Calculations on MgLaPd2Al in I-4m2 with HSE yield a ΔE<sub>f</sub> of -0.85 eV per atom.
Calculations on Ca3 S2 Sr1 Te2 in Cmmm with PET-MAD-S 1.6 (machine-learned potential) yield a ΔE<sub>f</sub> of -2.13 eV per atom.
With DFT-LDA, we obtain for S1 Se1 Zn2 in P-4m2 (P = 4.5 GPa) an atomic volume of 19.0 A^3/atom.
Calculations on In1 N1 Y2 Zr1 in P4/mmm with HSE (remark: doubtful: it includes the strain energy of another functional's geometry) yield a ΔE<sub>f</sub> of -1.02 eV per atom.